Crystal & Space group & Method & Bulk modulus [GPa] \\
\hline
In3Al4P7 & R3m & PBEsol & 77 \\